Computed values

barium aluminum tin oxide (BaAl₂SnO₆) (R32, No. 155), pressure: 7.5 GPa by DFT-PBEsol -> average volume per atom 10.6 Å^3/atom
Nb₂SSeTe₂ (P3m1, No. 156) by rev-vdW-DF2 -> average volume per atom 23.4 Å^3/atom
ditantalum nitride (P-31m, No. 162) by DFT-PBEsol -> average volume per atom 13.1 Å^3/atom
tantalum vanadium nitride (TaVN₂) (P-6m2, No. 187), P-6m2 ordering, 100% unlike pairs by DFT (r2SCAN) -> average volume per atom 11.4 Å^3/atom